Simulation summary

formula  system  theory  remark  quadrupole coupling C_Q of ¹⁷O [MHz]  field-gradient asymmetry η
InGaZnO4 in the amorphous phase  O atom (of a hydroxyl; neighbours Ga at 1.95 Å (which has 4 O), Ga at 1.95 Å (5 O); H at 0.976 Å; 0.98 Å from the defect) at interstitial H (charge -1; as a hydroxyl; nearest metals Ga at 2.4 Å, Ga at 2.5 Å, Zn at 2.8 Å, Ga at 2.9 Å and Ga at 3.1 Å)  LAK on r2SCAN geometries  such values missed their lab check; a learned potential made the glass; metals trap two of the electrons, and in HSE06 such forms are almost never as stable as charge +1  6.52  0.78